When O₇Ti₂Tl₂ (C2/m, no. 12) is calculated with SevenNet-l3i5 (machine-learned potential), the lowest optical phonon at the zone centre (negative if imaginary) is 66.66 cm⁻¹.
When BaCu₂S₂ (I4/mmm, no. 139) (uniaxial strain ∥ [110]: -0.75%) is calculated with vdW-DF-cx, the lowest optical phonon at the zone centre (negative if imaginary) is 81.48 cm⁻¹.
We ran PBEsol on Sc3Ir2Zn (P4/mmm) and found that its lowest optical phonon at the zone centre (negative if imaginary) is 85.37 cm⁻¹.
We ran PBEsol on Ge₂Hf₂Pd₄Si₂Zr (Immm, no. 71) and found that its lowest optical phonon at the zone centre (negative if imaginary) is 76.10 cm⁻¹.
When Mg2IrZnO6 (R3) is calculated with MACE-MPA-0 (machine-learned potential), the lowest optical phonon at the zone centre (negative if imaginary) is 99.92 cm⁻¹.
We ran r2SCAN+D3(BJ) on C₇H₁₀O₅ (P1, no. 1) (at p = 2 GPa) and found that its lowest optical phonon at the zone centre (negative if imaginary) is 88.79 cm⁻¹.
We ran CHGNet 0.3.0 (machine-learned potential) on CNNaO (R3m, no. 160) (at p = 8 GPa) and found that its lowest optical phonon at the zone centre (negative if imaginary) is 162.2 cm⁻¹.
When AsBiLi₆ (P6̄m2, no. 187) is calculated with r²SCAN, the lowest optical phonon at the zone centre (negative if imaginary) is 61.45 cm⁻¹.
We ran SevenNet-0+D3(BJ) (machine-learned potential) on C₄H₆I₂N₂Zn (Cmcm, no. 63) (at p = 1 GPa) and found that its lowest optical phonon at the zone centre (negative if imaginary) is -41.71 cm⁻¹.
We ran SevenNet-0 (machine-learned potential) on BaFeLaNbO₆ (Cm, no. 8) and found that its lowest optical phonon at the zone centre (negative if imaginary) is -64.81 cm⁻¹.
When ordered Sn₀.₂Ge₀.₈S₀.₄Te₀.₆ (I4mm, no. 107) is calculated with PET-OMAD-S (machine-learned potential), the lowest optical phonon at the zone centre (negative if imaginary) is -129.4 cm⁻¹.
We ran PBEsol on TaNi (Pnma) and found that its lowest optical phonon at the zone centre (negative if imaginary) is 74.02 cm⁻¹.
When Hg₂U (P6/mmm, no. 191) is calculated with PBEsol, the lowest optical phonon at the zone centre (negative if imaginary) is 49.62 cm⁻¹.
We ran r²SCAN on FeCo2S4 (C2/m) (remark: doubtful: it relaxed to a cell whose proportions differ from the given one's by over 8%) and found that its lowest optical phonon at the zone centre (negative if imaginary) is 129.1 cm⁻¹.
When NaPdSr₃ (I4mm, no. 107) is calculated with HSE06, the lowest optical phonon at the zone centre (negative if imaginary) is 57.38 cm⁻¹.
We ran PET-OMAD-S (machine-learned potential) on GaNb₂Si (P6₃/mmc, no. 194) and found that its lowest optical phonon at the zone centre (negative if imaginary) is 100.3 cm⁻¹.